DFT results

| compound | space group | system | method | strain energy per atom [meV atom⁻¹] | average in-plane stress (tensile positive) [GPa] |
|---|---|---|---|---|---|
| AlBGa2P4 | R3m | -2.25% (11-20) biaxial strain, out-of-plane dimension fixed | DFT-r2SCAN | 15.15 | -6.221 |
| Ga2Al2AsSb3 | P3m1 | -1% biaxial strain in the (11-20) plane | PET-MAD-S 1.6 (machine-learned potential) | 1.921 | -1.130 |